Computed values

AsHgRb [P6<sub>3</sub>/mmc, hexagonal] by r2SCAN+rVV10 -> V/N 31 Å^3/atom